Calculated properties

| Compound | Symmetry | System | Theory | Calculated lowest direct band-gap energy E_dir [eV] |
|---|---|---|---|---|
| CaRu₂O₆ (calcium ruthenium oxide) | P3̄1m | (112̄0)-oriented surface, 10.4 Å thick layer | GGA-PBEsol | 0.251 |
| CsH₂N | P2₁/m | - | SCAN | 2.347 |